{"formula": "Mn3CoSi", "sg": "P213", "xc": "DFT-r2SCAN", "volume dependence of the magnetic moment, ∂ln m/∂ln V": 0.92, "bulk modulus (K) [GPa]": 131}
{"formula": "YO(NO3)", "sg": "Pcca", "xc": "r²SCAN+rVV10", "G [GPa]": 42.3, "modulus of elasticity [GPa]": 104, "Poisson's ratio ν": 0.23, "crystallographic density Dx [g cm⁻³]": 4.06, "bulk modulus (K) [GPa]": 57.8, "universal elastic anisotropy index": 1.1}